compound; space group; case; theory; remark; result
3C-SiC; F-43m; W on C's site, charge +4, W relaxed off the site, like an interstitial beside a vacancy, no free-carrier scattering; HSE06 (partly with r²SCAN force constants) + T-matrix and Boltzmann transport; "the same calculation in r2SCAN missed its lab check on dopants that give free carriers; the defect's scattering is probably a little low; may not be converged in the phonon mesh"; "defect concentration for a 10% reduction in lattice thermal conductivity at room temperature 8.5e+17 cm⁻³; defect concentration for a 50% reduction in lattice thermal conductivity at room temperature 1.3e+19 cm⁻³"
second intermediate in the aqueous cleavage of the Si-Si bond of Si(OH)-Si at a corner of a ten-atom cage cut from silicon and capped with H, as on a (111) face (a cluster model of silicon) by HF; -; "3 further explicit waters, etchant at 1 mol/L, associative path; at this point: with the bond broken and a new group on the center"; B3LYP-D4/C-PCM; -; "silicon–silicon separation along the bond to the leaving group 4.146 angstrom; new-bond length d(Si–F) 1.641 angstrom; angle between the newly bound group and the leaving group at the reaction center 143 deg"
NH₂/NH-terminated a-Si₃N₄ (4.3 NH₂ nm⁻², 4.3 NH nm⁻²); -; intact adsorbed MgCp2, adsorbate coverage of 0.86 per nm²; r²SCAN on r²SCAN+rVV10 geometries; "one small patch, and a learned potential made the glass; the surface is metastable, as it has a lower form; partly dissociated, with a bond stretched by over 18%"; vacuum level (VL) shift due to the adsorbate, referenced to the adsorbate-free surface 1.32 eV
reaction MoI4(g) + 3 SiH4(g) → MoSi2(s) + SiI4(g) + 6 H2(g); -; -; ωB97M-V with measured sublimation enthalpies and rev-vdW-DF2's formation energy of the solid; this method missed its lab check; ΔH(298 K) of reaction -4.57 eV
dissociative attachment of a free electron to SnCl₂(C₂H₄) (gas phase, products SnCl(C₂H₄)⁻ and Cl); -; -; CCSD(T)//ωB97X-D3(BJ); not checked against measurements; 0 K thermochemical limit for the reaction 1.97 eV
gaseous Rh(thd); -; name: (2,2,6,6-tetramethyl-3,5-heptanedionato)rhodium; ωB97M-V//ωB97X-D3(BJ); "a ground state's spin is unsure; spin-contaminated"; "Rh 4d component of the MO emptied upon vertical ionization 85 %; Rh 5s component of the MO emptied upon vertical ionization 7 %; O 2p component of the MO emptied upon vertical ionization 6 %; √⟨r²⟩ of the orbital emptied upon vertical ionization 1.2 angstrom"
BHOC(CH₃)(CHC(CH₃)(O))* → acac* + BH* on Ir(211); -; acac: acetylacetonate; harmonic transition-state theory on optB88-vdW//rev-vdW-DF2; the same calculation in rev-vdW-DF2 missed its lab check on barriers; "log10 of the rate constant of the forward reaction in s⁻¹ at 200 °C 3.4; log10 of the rate constant of the forward reaction in s⁻¹ at 300 °C 5.0; log10 of the rate constant of the forward reaction in s⁻¹ at 400 °C 6.2; 300 °C reverse rate constant per site at unit coverages, log10(k/s⁻¹) 2.3"
otherwise H-covered Si(110); -; reaction Ge2H6(g) → GeH3* + GeH3* (dissociative adsorption) at two bonded surface atoms (bare Ge and bare Ge), 1.25 nm² cell; r²SCAN+rVV10; "not checked against measurements; other bonds change too; the product isn't quite the equation's"; product energy referenced to the separated reactants -0.53 eV
amorphous In-Ga-Zn oxide (In:Ga:Zn = 10:1:1); -; "In atom (bonded to 6 O; 3.67 Å from the defect) at interstitial H (charge -1; as H on metal; nearest metals In at 1.8 Å, In at 2.1 Å, In at 2.8 Å, In at 2.8 Å and In at 2.8 Å)"; r2SCAN; "not checked against measurements; a learned potential made the glass; usually not the lowest form at this charge; without the cell's charged background, about 0.2 eV higher per unit of positive charge; with the core hole its sign may differ"; "initial-state ΔBE(In 1s) vs. the In mean in the defect-free film -0.36 eV; initial-state In 1s core-level shift (CLS) from the same atom's binding energy in the pristine structure -0.01 eV"
In-Ga-Zn oxide (amorphous, 4:1:1 metal atomic ratio); -; "O atom (bonded to 2 In and 2 Zn; 2.59 Å from the defect) at interstitial H (charge -1; as H on metal; nearest metals In at 1.8 Å, Zn at 2.1 Å, In at 2.6 Å, Zn at 2.8 Å and In at 3.0 Å)"; r2SCAN; "such values missed their lab check; a learned potential made the glass; usually not the lowest form at this charge"; "C_Q(¹⁷O) -1.61 MHz; η_Q 0.60"
ferroelectric orthorhombic hafnium oxide; -; Ta_Hf center, overall spin moment 0 μB when the defect charge is +1, 1 μB when it is 0; HISS; such values missed their lab check; "full width at half maximum of the emission band at 0 K for electron capture at charge +1 0.55 eV; emission linewidth at 0 K for hole capture by the 0 charge state 0.57 eV"
the 180° domain wall on (010) in polar orthorhombic (Pca21) Zr0.964Si0.036O2; -; with the tetragonal pattern reversed and the polar layers in register, which is locally Pbca, one random arrangement of 168 sites; r²SCAN+rVV10; "not checked against measurements; a lower form on the path isn't counted"; domain wall energy 7 mJ/m²
hydroxylated bixbyite In2O3(111), with 3.4 bridging OH per nm²; -; reaction OH* + EtSH → SEt* + H2O (surface group's replacement), 1.78 nm² cell; ωB97M-V//r²SCAN+rVV10; "not checked against measurements; a barrierless path may exist; a higher saddle may lie on the way; the saddle covers only a later part of the step"; "E_a (relative to the path's starting point) 0.24 eV; ΔE‡ measured from the infinitely separated reactants -0.96 eV; reverse barrier height with respect to the products in their adsorbed state 0.45 eV; overall energy barrier including desorption (largest rise from any state to a later one) 0.73 eV"
SiO₂/Si(001) (model 3); -; "Si dangling bond (backed by three Si, a model of the Pb1 centre) (charge 0; spin moment 1 μB; 1.1 Å into the Si from the interface; nearest its centre are Si at 0.0 Å, Si at 2.3 Å and Si at 2.3 Å) in a stack"; PBEsol on HSE06 geometries; "atoms' shifts narrowly missed their lab check; one small model of the interface"; "defect-induced O 1s core-level binding-energy shift without final-state effects, for an individual atom 3.5 Å from the defect centre 0.03 eV; defect-induced Si 2p core-level binding-energy shift without final-state effects, for an individual atom 3.6 Å from the defect centre 0.03 eV; defect-induced Si 2p core-level binding-energy shift without final-state effects, for an individual atom 3.8 Å from the defect centre -0.01 eV; mean defect-induced chemical shift of the silicon 2p binding energy (initial state, 4 atoms at 3.9 Å from the defect centre) 0.00 eV; defect-induced O 1s core-level binding-energy shift without final-state effects, for an individual atom 4.0 Å from the defect centre 0.00 eV"
surface reaction Ru(PF₃)(ads) → Ru(ads) + PF₃(ads) on Ru(0001) (O precoverage 9.8 nm⁻²); -; surface cell area 1.02 nm²; RPBE//rev-vdW-DF2; "the barrier may be too high, as the path starts above the reactants' lowest state; the saddle has no imaginary mode on a rigid slab"; activation energy from the adsorbed reactant 1.49 eV
pristine am-Al₂O₃ surface; -; "O atom (bonded to 2 H, and to Al of the surface; donating an H bond to O) of intact adsorbed H2O, adsorbate coverage of 0.90 per nm²"; PBEsol ΔSCF on r²SCAN+rVV10 geometries; "one small patch, and a learned potential made the glass; at best metastable, as a reacted form is lower"; "O 1s BE (vs. E_vac of the adsorbate-free surface, one-point calibration to experiment) 539.89 eV; O 1s core-level shift with respect to the substrate line 3.00 eV"